Task: estimate the r²SCAN result for CLi₂O₃ in P6₃/mcm.
Answer: electric field gradient (EFG) Vzz at oxygen nuclei -12.7 ×10²¹ V/m², O-site field-gradient asymmetry parameter 0.99, magnitude of the O quadrupole coupling constant 7.84 MHz and highest O NQR frequency 2.08 MHz

Task: estimate the r²SCAN result for Ba₄LaO₁₂Pt₃ in C2/m.
Answer: average QTAIM charge of Ba 1.62 e, average QTAIM charge of La 2.08 e, average QTAIM charge of Pt 1.58 e and average QTAIM charge of O -1.11 e